- Ir at one Ti site 0.2 Å deep in the TiN(100) slab: rev-vdW-DF2 h_Ir above the clean-surface top atomic plane 0.07 Å, displacement Δr of Ir from its nominal lattice site 0.24 Å, Ir–N NN distance 2.16 Å, Ir–Ti NN distance 2.99 Å, Ir Bader charge 0.48 e, maximal displacement magnitude among host atoms 0.25 Å
- Ir-substituted TiSi(210) (one Si replaced in the terminating Si/Ti plane), cell axes ordered b < c < a: rev-vdW-DF2 h_Ir above the clean-surface top atomic plane 0.08 Å, displacement Δr of Ir from its nominal lattice site 0.08 Å, Ir–Si NN distance 2.48 Å, Ir–Ti NN distance 2.48 Å, Ir Bader charge -1.52 e, maximal displacement magnitude among host atoms 0.11 Å